Computed values

1. AlAs in I-4m2, point defect Cu_i (q = 0), As-rich chemical potentials, 32 atoms per supercell, biaxial ε∥ = +1.5% in (001): PBE formation energy 1.95 eV
2. Li3VO4 in Pmn2_1, point defect Va_O (q = 0) (site 3 of 3), 32-atom supercell, referenced to the pure elements: PBE formation energy 5.51 eV
3. 2H-BaCoO3 in P6_3/mmc, point defect Va_Ba (q = 0), 30-atom supercell, referenced to the pure elements: r²SCAN formation energy 8.66 eV
4. cubic BaZrO3 in Pm-3m, neutral Zr vacancy, 40-atom cell, from the pure elements: SevenNet-l3i5 (machine-learned potential) formation energy 15.57 eV
5. VNbSe4 in P-6m2, point defect Va_Nb (q = 0), 24-atom supercell, referenced to the pure elements: PBE (remark: doubtful: it includes the strain energy of another functional's geometry) formation energy 4.00 eV
6. TaSiC2 in P6_3mc, point defect Si_C (q = 0) (next to 1 Si and 3 Ta), 32-atom supercell, referenced to the pure elements: PET-MAD-S 1.6 (machine-learned potential) formation energy 3.87 eV
7. GeSiCSn in R3m, point defect Ge_i (q = 0), 28-atom supercell, referenced to the pure elements: PBEsol formation energy 3.75 eV
8. ordered AlP0.25As0.5Sb0.25 in Pmm2, point defect P_Sb (q = 0), 32-atom supercell, referenced to the pure elements: PBEsol formation energy -0.92 eV